Computed values

TaKAs2 (I-42d, No. 122) was studied in DFT-LDA, where its volume per atom equals 31.9 Å³/atom.
Within r²SCAN, In2CuLaSi (Imm2, No. 44) is found to have a volume per atom of 22.0 Å³/atom.
Within TPSS, YCaNO (P4/mmm, No. 123) is found to have a volume per atom of 14.4 Å³/atom.
IrHfSi2 (Pmn2_1, No. 31) was studied in HSE, where its volume per atom equals 15.1 Å³/atom.